DFT results

* InScF6 (Fm-3m, No. 225): r2SCAN calculated band gap E_g 6.9 eV
* ZnAg2F4 (I4/mmm, No. 139): HSE06 calculated band gap E_g 3.0 eV
* RbBOF2 (Cmc21): r2SCAN magnetization M 0.0 Bohr magnetons per atom
* cesium pyrosulfate (Cs2S2O7) (Cm, No. 8): r2SCAN calculated smallest direct gap 5.97 eV
* CrSmSe3 (Pnma, No. 62): r2SCAN electron effective mass m* 0.48 m₀
* IrCsF6 (R-3, No. 148): r2SCAN heat of formation -2.2 eV per atom
* defect chalcopyrite mercury gallium telluride (I-4, No. 82): r²SCAN+rVV10 heat of formation -0.3 eV per atom
* RuNiLiGe (P4/nmm, No. 129): r2SCAN density 8.30 g cm⁻³, energy relative to the most stable decomposition products 38 meV per atom, cohesive energy E_c 4.36 eV per atom, D(E_F) 0.55 per eV per atom